Computed values

According to DFT-LDA, Ca2O6PSb (Fm-3m) (at p = 12 GPa) has a calculated bandgap of 2.1 eV.
According to GGA-PBE, LiS3Ta (R3c) (remark: doubtful) has a static dielectric constant ε_0 of 123.
According to PET-MAD-S 1.6 (machine-learned potential), CdI2-type rhodium ditelluride ((0001) plane strained biaxially by -2.4%) has an E(ε) − E(0) of 7.320 meV atom⁻¹ and a mean in-plane stress (negative in compression) of -1.805 GPa.
According to TPSS, rock-salt lanthanum monoantimonide (at p = 0.5 GPa) has a mean density of states in a window of roughly ±0.2 eV centred on E_F of 0.146 states/eV per atom.
At the BLYP level, HT-lithium cobalt dioxide ((11-20) plane strained biaxially by -1%) (remark: doubtful) shows a m_h* (harmonic average over directions) of 4.088 m0.
According to GGA-PBEsol, Ti2AlCu (P4mm) (on the lattice of Ti2CoCu) has a resistivity–mean free path product in the basal plane of 10.36 10⁻¹⁶ Ω m² and a ρλ along the c-axis of 9.409 10⁻¹⁶ Ω m².
According to PBE+D3(BJ), CrS4V (P-6m2) ((0001) plane strained biaxially by -0.75%) has a mean density of states in a window of roughly ±0.2 eV centred on E_F of 0.366 states/eV per atom, a spin polarisation near the Fermi level of -16.63 %, a max. atomic spin moment m_s of 0.516 μB, an E(ε) − E(0) of 1.765 meV atom⁻¹ and a mean in-plane stress (negative in compression) of -1.940 GPa.
According to r²SCAN, CoPdCu (P-3m1) has a magnetization M of 0.7 μB/atom.
At the GGA-PBE level, MoO6W (Pmm2) (at p = 20 GPa) (remark: doubtful) shows a shortest W–X distance (X in the first shell) of 1.764 Å.
According to MACE-MPA-0 (machine-learned potential), GaO3Sc (I4/mcm) has a mean atomic volume of 12 Å3/atom.
According to r²SCAN, Co9Fe (Amm2) (-3% strain applied along the [010] axis) has a mean density of states in a window of roughly ±0.2 eV centred on E_F of 0.872 states/eV per atom, a spin polarisation near the Fermi level of -70.63 % and a max. atomic spin moment m_s of 2.813 μB.
According to r²SCAN, BaO2STi (Pm) (-0.8% strain applied along the [010] axis) (remark: doubtful) has an electron effective mass m* of 1.13 m0.